{"compound": "amorphous InGaZnO₄ cooled from the melt at 3 K/ps", "system": "O atom (bonded to 1 In, 1 Ga and 1 Zn; 3.92 Å from the defect) at interstitial H (charge -1; as a hydroxyl; nearest metals In at 2.5 Å, Zn at 2.6 Å, In at 2.6 Å, Ga at 2.8 Å and Zn at 2.8 Å)", "method": "LAK on r2SCAN geometries", "remark": "such values missed their lab check; a learned potential made the glass; it may ionize in a larger cell; metals trap two of the electrons, and in HSE06 such forms are almost never as stable as charge +1", "nuclear quadrupole coupling constant C_Q of ¹⁷O [MHz]": 4.94}